Our DFT code (r2SCAN) run on GaSb doped with zinc (10^20.7 cm⁻³) and tellurium (10^19.7 cm⁻³) at a growth temperature of 700 °C and an anion share of 0.78 finished: acceptor energy level = 0.0106 eV, base-10 logarithm of the equilibrium solubility in cm⁻³ = 20.84
VASP (PBEsol) run on Cu2O (dopant: Na, doping density: 10^18.5/cm³, growth: 850 °C at anion share 1) finished: acceptor energy level = 0.145 eV
Our DFT code (r2SCAN) run on N-doped CuGaSe2 (10^20.2 cm⁻³) grown at 950 °C with an anion share of 0 and a Cu share of 0.4 finished: acceptor energy level = 0.0408 eV, dopant supersaturation = 1.31 eV
VASP (PBEsol with hybrid band edges) run on cubic GaN crystal with 10^16.4 magnesium atoms per cubic centimeter, grown at a temperature of 1400 °C and an anion share of 1 finished: acceptor energy level = 0.127 eV